When a (301) slab of CrV8 (space group I4/mmm) is calculated with r²SCAN, the specific surface energy is 2.5 J/m^2. When BH5Na2 (space group Cm) is calculated with r²SCAN, the net spin moment is 0.0 μB per atom. We ran r²SCAN on a (221) slab of GaHf4Ni (space group P4/mcc) and found that its specific surface energy is 2.1 J/m^2. When Pt3Ge (space group I4/mcm) is calculated with r²SCAN, the calculated density is 17.88 g/cm^3, the decomposition energy (negative if stable) is 13 meV atom⁻¹, the E_coh is 5.54 eV per atom and the D(E_F) is 0.17 per eV per atom. When Ca7H26Ra6 (space group C2/m) is calculated with derived from the RPA on formation and cohesion (on r²SCAN's orbitals), the ΔE_f per H atom (RPA) is -0.778 eV. When a (0001) slab of CZnZr2 (space group P6_3/mmc) is calculated with r²SCAN, the specific surface energy is 1.4 J/m^2. When PbAs2O6 (space group P-31m) is calculated with AFQMC on cohesion (with the RPA's size correction), the atomisation energy per atom calculated with AFQMC is 4.335 eV per atom and the relative correlation contribution to the cohesive energy is 58 %. We ran the RPA on a second structure type (on r²SCAN's orbitals) on chalcopyrite silver aluminium telluride and found that its relative energy of the α-NaFeO2 structure type in the random-phase approximation is 156 meV atom⁻¹ and its absolute RPA energy difference from the α-NaFeO2-type structure is 156 meV atom⁻¹. We ran HSE on Pb2Rb2S3 (space group I2_13) and found that its calculated minimum vertical gap between the valence and conduction bands is 2.21 eV and its calculated band-gap energy (incl. SOC) is 1.35 eV. When BiInSe3 (space group P2_1/m) is calculated with r²SCAN+rVV10, the net spin moment is 0.0 μB per atom. We ran r²SCAN on CoFe6Ge (space group R-3m) and found that its compression modulus is 178 GPa. We ran r²SCAN+rVV10 on GaO3Si (space group P-31m) and found that its formation enthalpy is -2.5 eV per atom. We ran r²SCAN on HfLi2O6Te (space group R3) and found that its volume per atom is 11 Å³/atom. When ordered TiIn0.8Al0.2 (space group P4/mmm) is calculated with GGA-PBEsol, the calculated density is 6.73 g/cm^3, the decomposition energy (negative if stable) is 5 meV atom⁻¹ and the D(E_F) is 0.90 per eV per atom. When AlBCu2S4 (space group I-4) is calculated with r²SCAN, the formation enthalpy is -0.7 eV per atom. We ran the RPA on formation and cohesion (on r²SCAN's orbitals) on Ta3Si2 (space group P4/mbm) and found that its cohesive energy in the random-phase approximation is 7.17 eV per atom and its RPA energy of formation ΔE_f is -0.545 eV per atom. When Sr2Fe2Si2C (space group C2/m) is calculated with r²SCAN, the modulus of rigidity (G) is 43 GPa and the Young's modulus of elasticity is 101 GPa. We ran r²SCAN+rVV10 on a (001) slab of HoS3Tl3 (space group P2_1/m) (remark: 4f levels left out) and found that its VBM depth below vacuum is 4.6 eV. When double perovskite Ba2O6SbY is calculated with HSE, the calculated band gap E_g is 5.7 eV. We ran r²SCAN on CsMo3S3 (space group P6_3/m) and found that its net spin moment is 0.0 μB per atom. We ran r²SCAN on Ga3N4Ti (space group Pm-3m) and found that its calculated band gap E_g is 0.0 eV. When AlCo2 (space group P-3m1) is calculated with r²SCAN, the volume per atom is 11 Å³/atom. When manganese metagermanate (space group Pnma) is calculated with r²SCAN, the site magnetic moment (max.) is 4.14 μB, the μ_0M is 0.00 T and the energy advantage of parallel spin alignment over the best alternative arrangement is -29 meV per magnetic atom. As measured, MnGeO3 (orthorhombic, Pbca) has an ordered moment of 4.37 μB (for Mn, 1.1 K, Mn I site). We ran r²SCAN on GeNaO5Sb (space group C2/c) and found that its calculated density is 5.00 g/cm^3, its decomposition energy (negative if stable) is -18 meV atom⁻¹ and its E_coh is 4.53 eV per atom. When Mn2O8Sn3 (space group C2/m) is calculated with r²SCAN+U, the calculated density is 5.83 g/cm^3 and the decomposition energy (negative if stable) is 57 meV atom⁻¹. We ran r²SCAN+rVV10 on LiSnS2 (space group R-3m) and found that its volume per atom is 19 Å³/atom. When Co2Fe3 (space group R-3m) is calculated with PBEsol+DMFT at 600 K with a fixed double counting, paramagnetic, the paramagnetic DMFT band gap is 0.0 eV, the largest DMFT instantaneous on-site magnetic moment (z component) is 2.58 μB and the maximum single-axis long-lived local moment of the paramagnetic phase from DMFT is 2.23 μB. When a (110) slab of CsLiSO3·2H2O (space group Cm) is calculated with r²SCAN, the specific surface energy is 0.3 J/m^2. We ran r²SCAN on ThCo5 (space group P6/mmm) and found that its μ_0M is 0.96 T and its absolute DOS spin polarization at E_F is 72 %. As measured, it has a saturation moment per atom of 0.783 μB (0 K). When GeIn2Te (space group I-42d) is calculated with HSE, the calculated band gap E_g is 0.5 eV. When ThS (space group Fm-3m) (compare: mixture) is calculated with GGA-PBEsol, the GGA-PBEsol bandgap E_g is 0.00 eV. When it is measured, the band gap is 0 eV (a metal, no gap). When NiVO4 (space group C2/m) is calculated with r²SCAN, the formation enthalpy is -1.9 eV per atom.